Simulation summary

1. SnGa2MgO6 (space group P-3m1, No. 164): PET-OMat-S+D3(BJ) (machine-learned potential) lowest Γ-point phonon frequency excluding acoustic modes (imaginary reported as negative) -55.27 cm⁻¹
2. rhombohedral CsGeCl3 (space group R3m): r²SCAN lowest Γ-point phonon frequency excluding acoustic modes (imaginary reported as negative) 38.38 cm⁻¹
3. LaCuP2 (space group I-4m2): PET-OMat-S (machine-learned potential) lowest Γ-point phonon frequency excluding acoustic modes (imaginary reported as negative) 87.15 cm⁻¹
4. In2AgSbS2 (space group I-4m2, No. 119): PET-MAD-S 1.6 (machine-learned potential) lowest Γ-point phonon frequency excluding acoustic modes (imaginary reported as negative) 33.00 cm⁻¹
5. NaIF2 (space group P6_3/mmc, No. 194): PET-MAD-S 1.6 (machine-learned potential) lowest Γ-point phonon frequency excluding acoustic modes (imaginary reported as negative) -51.82 cm⁻¹
6. Ti4HfSe10 (space group P-3m1, No. 164), fixed HfZr4Se10 cell: r2SCAN+rVV10 lowest Γ-point phonon frequency excluding acoustic modes (imaginary reported as negative) 10.25 cm⁻¹
7. Sr2AuIn3 (space group Cm): PET-OMat-S (machine-learned potential) lowest Γ-point phonon frequency excluding acoustic modes (imaginary reported as negative) 48.19 cm⁻¹
8. ZnSiAs2 (space group R3m, No. 160), -2% equibiaxial strain in (11-20): PET-MAD-S 1.6 (machine-learned potential) lowest Γ-point phonon frequency excluding acoustic modes (imaginary reported as negative) 61.24 cm⁻¹
9. AlNiRh2 (space group P4/mmm, No. 123): MACE-MPA-0 (machine-learned potential) lowest Γ-point phonon frequency excluding acoustic modes (imaginary reported as negative) 75.39 cm⁻¹
10. Zn3AuPd2 (space group P4/mmm, No. 123), at a pressure of 2.5 GPa: HISS lowest Γ-point phonon frequency excluding acoustic modes (imaginary reported as negative) 65.47 cm⁻¹
11. CsK3H4 (space group I4/mmm), +0.8% biaxial strain in the (001) plane: r²SCAN lowest Γ-point phonon frequency excluding acoustic modes (imaginary reported as negative) 55.44 cm⁻¹, direction-averaged optical dielectric constant 2.660, directionally averaged long-wavelength refractive index 1.631, double refraction (n_e − n_o) -0.009
12. NaBrCl2 (space group R-3m): LDA lowest Γ-point phonon frequency excluding acoustic modes (imaginary reported as negative) -40.78 cm⁻¹, direction-averaged optical dielectric constant 4.014, directionally averaged long-wavelength refractive index 2.003, double refraction (n_e − n_o) 0.735
13. MoSi2-type PdZr2 (space group I4/mmm, No. 139), shear strain of +4.5% between the [110] and [001] directions: EAM (force field) lowest Γ-point phonon frequency excluding acoustic modes (imaginary reported as negative) 136.0 cm⁻¹
14. CuPdSbO (space group P4/nmm, No. 129): MACE-MPA-0 (machine-learned potential) lowest Γ-point phonon frequency excluding acoustic modes (imaginary reported as negative) 31.33 cm⁻¹
15. CuRu4Ta3 (space group Pmmm, No. 47): r²SCAN lowest Γ-point phonon frequency excluding acoustic modes (imaginary reported as negative) 78.46 cm⁻¹
16. Sn8AuAgIr2 (space group I4/mmm, No. 139), shear strain of +6.75% between the [001] and [100] directions: MACE-MPA-0 (machine-learned potential) lowest Γ-point phonon frequency excluding acoustic modes (imaginary reported as negative) 51.99 cm⁻¹